orthorhombic sodium aluminum telluride (Na₃AlTe₃) (Cmce, orthorhombic) | r2SCAN meta-GGA | r2SCAN electronic dielectric constant 4.46
orthorhombic intermetallic NiRh₂ (Immm, orthorhombic) | r2SCAN meta-GGA | bulk modulus 238 GPa
orthorhombic chromium oxide (Cr₃O₅) (Cmcm, orthorhombic) | r2SCAN meta-GGA | ρ 4.59 g/cc | ΔE vs. competing phases 50 meV per atom | E_coh 5.37 eV atom⁻¹ | density of states at the Fermi level 0.59 per eV per atom
tetragonal nickel platinum boride (Ni₄PtB₃) (I4/mcm, tetragonal) | r2SCAN meta-GGA | magnetization M 0.00 μB per atom
(112̄0) hexagonal intermetallic Nb₂Co₃Al surface (P6₃/mmc, hexagonal) | r2SCAN meta-GGA | surface energy σ 2.53 J m-2
NaY11Zr3TcO24 (P1) | r2SCAN meta-GGA (remark: the magnetic order is undecided) | magnetization M 0.12 μB per atom
orthorhombic Ta₂Sn₂ZrGaLiO₁₃ (C222₁, orthorhombic) | derived from the study of a defect (r2SCAN, against HSE06's band edges), and from the study of self-trapping (r2SCAN, with the carrier's self-interaction removed) | hole-to-proton replacement energy -1.65 eV
triclinic magnesium scandium niobium oxide (MgSc₅Nb₆O₂₄) (P1̄, triclinic) | r2SCAN meta-GGA | formation energy per atom -3.22 eV atom⁻¹
rhombohedral Ba₃GeO₄ (R3m, rhombohedral) | r2SCAN meta-GGA | V/N 19.6 A^3/atom
DyMgNi4 (F-43m) | r2SCAN meta-GGA | formation energy per atom -0.36 eV atom⁻¹
monoclinic WNiGdNaO₆ (P2₁, monoclinic) | HSE06 hybrid DFT | theoretical band gap 4.49 eV
hexagonal W₂TeSe₃ (P6₃/mmc, hexagonal) | r2SCAN+rVV10 | formation energy per atom -0.46 eV atom⁻¹